DFT results

formula, system, functional, remark, A_iso(¹³C) [MHz], ¹³C anisotropic hyperfine parameter b (A∥ = a + 2b) [MHz]
cubic diamond (C), "Al_{C}-B_{C} associate, charge +1, spin 1/2, about Cs symmetry, nucleus: C with 4 C at 1.50 to 1.56 Å, 1.5 Å from the atom with the most spin, mean of 2 alike", r2SCAN on HSE06 geometries, probably depends on the cell's size; in a test radical the isotropic part was over 25% off the all-electron value, -4.41, 3.04